When U2PdC2 (I4/mmm) is calculated with r2SCAN+rVV10 (remark: the magnetic order is undecided), the magnetization M is 0.7 μB/atom.
We ran DFT-r2SCAN on Ruddlesden-Popper Ca3Ti2O7 and found that its electron polaron level depth (E_CBM − ε_pol) is 0.52 eV, its self-trapping energy of the electron polaron is 0.05 eV and its energy level below the CBM of an electron self-trapped on Ti is 0.52 eV.
When interstitial F in Ga4SiO8 (C2/m) is calculated with r2SCAN, against HSE06's band edges, the donor ionisation energy (EC − ED) is 3.75 eV, the defect acceptor level above the valence band edge is 1.47 eV and the deepest defect transition level, from the nearer of the VBM and CBM is 1.47 eV.
As measured, As2Te3 (C2/m) has a band gap of 1.0 eV (298 K). We ran DFT-HSE06 on beta-arsenic(III) telluride (No. 166) and found that its calculated Eg is 0.5 eV.